- ordered Ga<sub>0.5</sub>Al<sub>0.25</sub>In<sub>0.25</sub>Te<sub>0.25</sub>Se<sub>0.25</sub>S<sub>0.5</sub> (Cm): PET-OMat-S+D3(BJ) (machine-learned potential) G<sub>VRH</sub> 18.44 GPa, E<sub>Hill</sub> 46.00 GPa, highest zone-center phonon frequency of the computed cell 405.3 1/cm, formation energy referenced to the P3m1 phases of Ga<sub>2</sub>AlInSe<sub>2</sub>S<sub>2</sub> and Ga<sub>2</sub>AlInTe<sub>2</sub>S<sub>2</sub> 1.209 meV per atom, isotropic Poisson ratio (VRH) 0.247
- ordered Ta<sub>0.2</sub>Nb<sub>0.8</sub>Mo (P4/mmm): SevenNet-l3i5 (machine-learned potential) G<sub>VRH</sub> 44.10 GPa, E<sub>Hill</sub> 124.1 GPa, single-crystal elastic constant C11 286.5 GPa, single-crystal elastic constant C12 189.8 GPa, single-crystal elastic constant C13 189.9 GPa, single-crystal elastic constant C33 286.9 GPa
- Hf<sub>4</sub>Ti<sub>2</sub>PdSb (Pm): PET-OMat-S (machine-learned potential) G<sub>VRH</sub> 49.83 GPa, E<sub>Hill</sub> 130.4 GPa, highest zone-center phonon frequency of the computed cell 271.4 1/cm, formation energy referenced to the Pm-3 phases of Ti<sub>6</sub>PdSb and Hf<sub>6</sub>PdSb 17.69 meV per atom, isotropic Poisson ratio (VRH) 0.308, polycrystalline longitudinal sound velocity 4.046 km s⁻¹
- BaLaSiGe (Cmc21): MACE-MPA-0 (machine-learned potential) G<sub>VRH</sub> 23.98 GPa, E<sub>Hill</sub> 59.26 GPa, highest zone-center phonon frequency of the computed cell 222.9 1/cm, formation energy referenced to the Cmcm phases of BaLaSi<sub>2</sub> and BaLaGe<sub>2</sub> 14.82 meV per atom, isotropic Poisson ratio (VRH) 0.236, polycrystalline longitudinal sound velocity 3.613 km s⁻¹